DFT (r2SCAN) gives polar orthorhombic ZrO₂ whose cation sites are 12.5% Y and 6.25% Ce, with 3.12% of the O sites vacant to compensate (fully relaxed Zr₂₆Y₄Ce₂O₆₂ supercell, one special quasi-random structure) (remark: the polar phase is strongly distorted) a cell parameter a of 5.281 angstrom, a b lattice parameter of 5.158 angstrom and a unit-cell parameter c of 5.156 angstrom. DFT (r2SCAN) gives NiAl [Pm-3m] (under a constant hydrostatic pressure of 4 GPa) a unit-cell edge length a of 2.840 angstrom. When NiAl (B2 (CsCl type), Pm-3m) at ambient pressure is measured, a = 2.887 Å (stoichiometric). r2SCAN+rVV10 predicts that zinc blende GaN co-doped with 8.33% Zn and 8.33% Hf on the cation sites (fully relaxed Ga₄₀Zn₄Hf₄N₄₈ supercell, one special quasi-random structure) (remark: not checked against measurements) has a cell parameter a of 4.534 angstrom. DFT-LDA predicts that perovskite-type NdAlO₃ (unstressed R3̄c structure, pseudo-cubic axes ordered a ≤ b ≤ c) (remark: this method missed its lab check; functionals give different space groups) has a lattice parameter along the a axis of 3.717 angstrom, a b-axis lattice constant of 3.717 angstrom, a c-axis length of 3.717 angstrom and a cell volume divided by the number of formula units of 51.36 Å3. DFT-LDA gives sphalerite-structure Al₀.₇₅Sc₀.₂₅N:Lu (12.5 at.% of cations) (fully relaxed Al₃₀Sc₁₂Lu₆N₄₈ supercell, one special quasi-random structure) (remark: not checked against measurements) a cell parameter a of 4.541 angstrom. r2SCAN+rVV10 predicts that column-ordered wurtzite AlN with dopants occupying complete c-axis columns (Mg on 25% and Zr on 25% of all cation sites) (Al₂₄Mg₁₂Zr₁₂N₄₈ supercell, cell shape and volume relaxed to zero stress) (remark: not checked against measurements) has a cell parameter a of 3.330 angstrom and a unit-cell parameter c of 4.987 angstrom. DFT (PBEsol) gives wurtzite-phase AlN in which 4.17% vacancies on the cation sublattice are compensated by 4.17% vacancies on the nitrogen sublattice (Al₄₆N₄₆ supercell, cell shape and volume relaxed to zero stress) a cell parameter a of 3.134 angstrom and a unit-cell parameter c of 4.990 angstrom. DFT (r2SCAN) predicts that cubic CsHgCl₃ (remark: without dispersion, so weakly bound layers or chains may lie too far apart) has a unit-cell edge length a of 5.325 angstrom. Experiment gives it a = 5.45 Å (E2_1 (perovskite type), listed as cubic, diffraction). DFT (r2SCAN) gives layered hexagonal (held flat) Al0.67Sc0.33N with B on 8.33% of the cation sites (clamped to the wurtzite phase's (0001) plane at -2% biaxial strain, one quasi-random Al28Sc16B4N48 cell) (remark: not checked against measurements) a cell parameter a of 3.182 angstrom and a unit-cell parameter c of 4.799 angstrom. hybrid DFT (HSE06) predicts that Be and Si co-doped wurtzite AlN (12.5% and 12.5% of cation sites, respectively) (fully relaxed Al₃₆Be₆Si₆N₄₈ supercell, one special quasi-random structure) (remark: not checked against measurements) has a cell parameter a of 3.053 angstrom and a unit-cell parameter c of 4.894 angstrom. r2SCAN+rVV10 gives a rutile TiO₂ supercell (8 formula units) with 1 Bi substituting for Ti and 1 F for O (most stable ordering identified (Cm), optimized at zero stress, undistorted rutile axes labeled so that a ≤ b) (remark: not checked against measurements) a lattice parameter along the a axis of 4.770 angstrom, a b-axis lattice constant of 4.770 angstrom, a c-axis length of 3.024 angstrom, a cell volume divided by the number of formula units of 34.30 Å3 and a largest deviation of α, β or γ from 90° of 4.5 °. DFT-LDA predicts that rock salt Al0.67Sc0.33N with Gd on 12.5% of the cation sites (stress-free, one quasi-random Al26Sc16Gd6N48 cell) (remark: not checked against measurements) has a cell parameter a of 4.328 angstrom.